Calculated properties

r2SCAN run on BeZn₄S₃Te₂ [R3m] finished: calculated band gap = 0.97 eV
r2SCAN+rVV10 run on tetragonal SrCuO₂, shear strain of +2.25% between the [110] and [001] directions finished: calculated band gap = 0.00 eV; vs lab value: unstrained SrCuO2 (phase not stated): optical gap = 1.8 eV (charge-transfer gap)
r2SCAN run on VNi [P2₁/m], uniaxially strained by +1.6% along [010], zero transverse strain finished: calculated band gap = 0.00 eV
HSE06 run on InYTe₂ [R3m], lattice parameters set to InBiTe₂ values finished: calculated band gap = 0.60 eV
HSE06 run on Cu₂Ag₂SnSb [P4mm] finished: calculated band gap = 0.00 eV
DD-RSH-CAM run on Ti₃Pt₃Sn₂Si [P3m1] finished: calculated band gap = 1.11 eV
rSCAN run on KAuC2 [P4/mmm] finished: calculated band gap = 2.05 eV
HSE06 run on Ti4Ni4In2BiSb [I-4], -1% biaxial strain in the (001) plane finished: calculated band gap = 0.56 eV
DSH run on Li₈Po₃Te [Pm3̄m] finished: calculated band gap = 3.32 eV
DD-r2SCANH run on Al₂WO₆ [P3̄1m] finished: calculated band gap = 4.47 eV
r2SCAN run on Y₂AuAg [Amm2] finished: calculated band gap = 0.00 eV
PBEsol run on Ag₂CaSrCl₆ [R3] finished: calculated band gap = 2.36 eV
HSE06 run on Cd₅Se₂Te₃ [R3m] finished: calculated band gap = 1.04 eV; vs lab value: CdSe0.4Te0.6 (alloy): band gap = 1.32 eV (minimum of gap versus composition)
r2SCAN run on WMoRh₆ [P6̄m2] finished: calculated band gap = 0.00 eV
PBEsol run on Sr₂AuSb [Fm3̄m] finished: calculated band gap = 0.49 eV
HSE06 run on Be2ZnSe3 [Cc] finished: calculated band gap = 3.52 eV